Calculated properties

Within DFT-r2SCAN, stannite Cu2CdGeSe4 (I-42m) is found to have an electron occupation of the 3d subshell per copper atom of 9.8, a Cu 3d-band center vs. VBM (occupied states) of -1.90 eV, an electron occupation of the 4d subshell per cadmium atom of 10, a Cd 4d-band center vs. VBM (occupied states) of -8.99 eV, an electron occupation of the 4s subshell per germanium atom of 1.4 and a Ge 4s-band center vs. VBM (occupied states) of -10.09 eV.

RuYF6 (#12) was studied in DFT-r2SCAN, where its electron occupation of the 4d subshell per yttrium atom equals 0.9, its Y 4d-band center vs. VBM (occupied states) equals -5.93 eV, its electron occupation of the 4d subshell per ruthenium atom equals 6.0, its Ru 4d-band center vs. VBM (occupied states) equals -2.25 eV, its electron occupation of the 2p subshell per fluorine atom equals 5.6 and its F 2p-band center vs. VBM (occupied states) equals -5.41 eV.

Y3Al2Ge4 (P-1) was studied in DFT-r2SCAN, where its electron occupation of the 4d subshell per yttrium atom equals 2.2, its centre of gravity of the occupied Y 4d states with respect to the Fermi energy equals -2.64 eV, its electron occupation of the 3p subshell per aluminum atom equals 2.0, its centre of gravity of the occupied Al 3p states with respect to the Fermi energy equals -4.73 eV, its electron occupation of the 4s subshell per germanium atom equals 1.3 and its centre of gravity of the occupied Ge 4s states with respect to the Fermi energy equals -9.22 eV.

Zr6BAs2 (#189) was studied in DFT-r2SCAN, where its electron occupation of the 4p subshell per arsenic atom equals 3.7 and its centre of gravity of the occupied As 4p states with respect to the Fermi energy equals -3.95 eV.

Within DFT-r2SCAN, Au3Mg2Y (#164) is found to have an electron occupation of the 4d subshell per yttrium atom of 2.4, a centre of gravity of the occupied Y 4d states with respect to the Fermi energy of -2.66 eV, an electron occupation of the 5d subshell per gold atom of 9.7 and a centre of gravity of the occupied Au 5d states with respect to the Fermi energy of -4.99 eV.

paramontroseite vanadium dioxide was studied in r²SCAN+U, where its electron occupation of the 3d subshell per vanadium atom equals 2.9, its V 3d-band center vs. VBM (occupied states) equals -3.44 eV, its electron occupation of the 2p subshell per oxygen atom equals 4.8 and its O 2p-band center vs. VBM (occupied states) equals -3.80 eV.

Within DFT-r2SCAN, In5Sb (Cmmm) is found to have an electron occupation of the 5s subshell per indium atom of 1.3, a centre of gravity of the occupied In 5s states with respect to the Fermi energy of -4.84 eV, an electron occupation of the 5p subshell per indium atom of 1.7, a centre of gravity of the occupied In 5p states with respect to the Fermi energy of -3.31 eV, an electron occupation of the 5s subshell per antimony atom of 1.7 and a centre of gravity of the occupied Sb 5s states with respect to the Fermi energy of -9.02 eV.

Within DFT-r2SCAN, AlMnRu2 (#123) is found to have an electron occupation of the 4d subshell per ruthenium atom of 7.5, a centre of gravity of the occupied Ru 4d states with respect to the Fermi energy of -2.38 eV, an electron occupation of the 3d subshell per manganese atom of 5.5, a centre of gravity of the occupied Mn 3d states with respect to the Fermi energy of -2.80 eV, an electron occupation of the 3p subshell per aluminum atom of 2.2 and a centre of gravity of the occupied Al 3p states with respect to the Fermi energy of -3.49 eV.

Ge3Si2O25P6 (#163) was studied in DFT-r2SCAN, where its electron occupation of the 3p subshell per phosphorus atom equals 1.1, its P 3p-band center vs. VBM (occupied states) equals -5.63 eV, its electron occupation of the 2p subshell per oxygen atom equals 5.1 and its O 2p-band center vs. VBM (occupied states) equals -3.19 eV.

Within DFT-r2SCAN, Al6Ga3Ag2 (#166) is found to have an electron occupation of the 4d subshell per silver atom of 9.8, a centre of gravity of the occupied Ag 4d states with respect to the Fermi energy of -5.82 eV, an electron occupation of the 4s subshell per gallium atom of 1.2, a centre of gravity of the occupied Ga 4s states with respect to the Fermi energy of -5.61 eV, an electron occupation of the 4p subshell per gallium atom of 2.0 and a centre of gravity of the occupied Ga 4p states with respect to the Fermi energy of -4.51 eV.

Within DFT-r2SCAN, Ti10RhSb5 (I422) is found to have an electron occupation of the 5p subshell per antimony atom of 3.8 and a centre of gravity of the occupied Sb 5p states with respect to the Fermi energy of -3.90 eV.

Hf8ON2 (C2/m) was studied in DFT-r2SCAN, where its electron occupation of the 5d subshell per hafnium atom equals 2.8, its centre of gravity of the occupied Hf 5d states with respect to the Fermi energy equals -2.07 eV, its electron occupation of the 2p subshell per oxygen atom equals 4.8, its centre of gravity of the occupied O 2p states with respect to the Fermi energy equals -7.66 eV, its electron occupation of the 2p subshell per nitrogen atom equals 4.1 and its centre of gravity of the occupied N 2p states with respect to the Fermi energy equals -5.23 eV.